Calculated properties

With r2SCAN+rVV10, we obtain for one Ar atom in glassy Hf₂Si₂O₅N₂ (at one cell's bottleneck, in a ring of 4 Hf, 1 Si and 5 O atoms, centred 1.85 Å from the nearest atom of the undisturbed glass, closest contact Ar to Hf 2.42 Å, at the transition state) (remark: a learned potential made the glass; bonds of the glass change) a Bader effective charge of argon of -0.03 e, a largest atomic displacement u_max (glass atoms only) of 1.38 angstrom, a glass strain energy of 2.38 eV and a deformation energy E_def remaining after guest removal of 0.31 eV.
Calculations on one Ar atom in glassy HfAl₂O₅ (at one cell's bottleneck, in a ring of 4 Al, 1 Hf and 5 O atoms, centred 1.89 Å from the nearest atom of the undisturbed glass, closest contact Ar to Al 2.35 Å, at the transition state) with r2SCAN+rVV10 (remark: a learned potential made the glass; bonds of the glass change; one of the path's saddles is unconfirmed, so the barrier may be too low) yield a Bader effective charge of argon of -0.11 e, a largest atomic displacement u_max (glass atoms only) of 1.92 angstrom, a glass strain energy of 2.06 eV and a deformation energy E_def remaining after guest removal of 0.43 eV.